Simulation summary

Task: estimate the PBEsol on r2SCAN geometries result for amorphous Ir45Ta55 with one Ir atom replaced by V (averaged over the different sites) (remark: not checked against measurements; a learned potential made the glass; only 2 sites gave a value; sites were chosen for an easy hop of the host's atom).
Answer: E_b(solute–V_Ir), neighbouring pair, positive for attraction -0.39 eV